Calculated properties

Formula; Symmetry; Case; Method; Result; observed
Ti4GaC3; P63/mmc; Nb substituting for Ti (3-fold site), 3.12% Nb; r2SCAN; "a 3.084 Å; unit cell dimension c 23.17 Å; doped-site bond distance d_avg, averaged over the 3 nearest neighbours 2.104 Å; atomic volume change ΔΩ/Ω_0 0.188 %"; -
antifluorite Mg2C; -; Te at the Mg position, 1 in 32; PBEsol; "a 5.498 Å; atomic volume change ΔΩ/Ω_0 4.185 %"; -
ordered CdS0.5Te0.5; P3m1; As at the S position (site 2 of 3), 1 in 9; r2SCAN; "a 4.389 Å; unit cell dimension c 21.70 Å; doped-site bond distance d_avg, averaged over the 4 nearest neighbours 2.597 Å; atomic volume change ΔΩ/Ω_0 -0.047 %"; -
Y3SnTe2; C2/m; Zr at the Y position (site 2 of 2), 1 in 15; r2SCAN; "a 7.551 Å; b-axis length 13.15 Å; unit cell dimension c 4.375 Å; doped-site bond distance d_avg, averaged over the 6 nearest neighbours 3.014 Å; atomic volume change ΔΩ/Ω_0 -1.190 %"; -
ordered Hf2BiSb0.5As0.5; P-3m1; Ga at the As position, 1 in 4; r2SCAN; "a 4.028 Å; unit cell dimension c 13.49 Å; doped-site bond distance d_avg, averaged over the 6 nearest neighbours 2.677 Å; atomic volume change ΔΩ/Ω_0 0.283 %"; -
ordered Hf0.5Ti1.5Ga; Pmc21; -; r2SCAN; "a 3.499 Å; b-axis length 8.346 Å; unit cell dimension c 7.146 Å; density 7.345 g/cm^3; mean nearest-neighbour (NN) spacing 2.648 Å; shortest interatomic distance 2.540 Å"; -
cubic BaSi2; -; -; PBEsol; a 6.663 Å; a = 6.715 Å (cubic SrSi2 type, metastable phase)
VIr4Ga3; C2/m; Hg at the Ga position (next to 8 Ir and 4 V), 1 in 12; r2SCAN; "a 5.713 Å; b-axis length 5.711 Å; unit cell dimension c 7.467 Å; doped-site bond distance d_avg, averaged over the 12 nearest neighbours 2.767 Å; atomic volume change ΔΩ/Ω_0 1.289 %"; -
ScHfZnIn; P4mm; -; r2SCAN; "a 3.160 Å; unit cell dimension c 7.949 Å"; -
CuSn2S4; I41/amd; Cd at the Cu position, 1 in 4; PBEsol; "a 7.552 Å; unit cell dimension c 10.61 Å; doped-site bond distance d_avg, averaged over the 4 nearest neighbours 2.480 Å; atomic volume change ΔΩ/Ω_0 3.789 %"; -
MnGaGe; P4/nmm; Pb at the Ge position, 25% Pb; r2SCAN; "a 4.180 Å; unit cell dimension c 5.994 Å; doped-site bond distance d_avg, averaged over the 9 nearest neighbours 2.858 Å; atomic volume change ΔΩ/Ω_0 10.23 %"; -
ordered W0.5Mo0.5Si; P4mm; -; r2SCAN; "a 3.176 Å; unit cell dimension c 5.534 Å; density 9.994 g/cm^3; mean nearest-neighbour (NN) spacing 2.571 Å; shortest interatomic distance 2.568 Å"; -
rutile GeO2; P42/mnm; Br at the O position, 1 in 16; r2SCAN; "a 4.707 Å; unit cell dimension c 2.917 Å; doped-site bond distance d_avg, averaged over the 3 nearest neighbours 2.425 Å; atomic volume change ΔΩ/Ω_0 15.01 %"; -
MgVO2; I41/amd; Mo at the vanadium position, 1 in 8; r2SCAN; "a 6.044 Å; unit cell dimension c 8.446 Å; doped-site bond distance d_avg, averaged over the 6 nearest neighbours 2.221 Å; atomic volume change ΔΩ/Ω_0 0.434 %"; -
GeSi5; C222; -; r2SCAN; "a 5.476 Å; b-axis length 16.43 Å; unit cell dimension c 5.476 Å"; -
Sr2HfPbO6; P21/c; -; HSE06; "a 5.800 Å; b-axis length 5.877 Å; unit cell dimension c 10.08 Å; density 7.768 g/cm^3; mean nearest-neighbour (NN) spacing 2.173 Å; interaxial angle β in the conventional cell 125.1 deg"; -
Ti4TaRu3Cu2; Cm; -; r2SCAN; "a 7.552 Å; b-axis length 4.360 Å; unit cell dimension c 9.236 Å"; -
NbMnFeAl; F-43m; -; PBEsol; a 5.886 Å; -
PtPd2Ge4; R-3m; Ni at the Pt position, 1 in 4; r2SCAN; "a 3.931 Å; unit cell dimension c 27.10 Å; doped-site bond distance d_avg, averaged over the 8 nearest neighbours 2.512 Å; atomic volume change ΔΩ/Ω_0 -1.345 %"; -
FeCl3; P1; Te substituting for Cl (site 3 of 6), 1 in 24; r2SCAN+D3(BJ); "a 3.716 Å; b-axis length 7.006 Å; unit cell dimension c 9.297 Å; doped-site bond distance d_avg, averaged over the 2 nearest neighbours 2.643 Å; atomic volume change ΔΩ/Ω_0 1.520 %"; -
SrMgGa4; P-6m2; -; r2SCAN; "a 4.392 Å; unit cell dimension c 7.593 Å; density 5.117 g/cm^3; mean nearest-neighbour (NN) spacing 2.735 Å; shortest interatomic distance 2.596 Å"; -
B2 RhAl; Pm-3m; Pt at the Rh position, 1 in 16; r2SCAN; "a 2.983 Å; doped-site bond distance d_avg, averaged over the 8 nearest neighbours 2.615 Å; atomic volume change ΔΩ/Ω_0 0.535 %"; -
Hf2TiRh2NiAl3; Amm2; -; r2SCAN; "a 3.182 Å; b-axis length 12.40 Å; unit cell dimension c 7.201 Å"; -
Y2SiGe2; C2/m; -; r2SCAN; "a 7.408 Å; b-axis length 8.450 Å; unit cell dimension c 3.968 Å; density 5.565 g/cm^3; mean nearest-neighbour (NN) spacing 2.758 Å; mean interatomic distance between germanium and its 8 nearest neighbouring atoms 2.877 Å"; -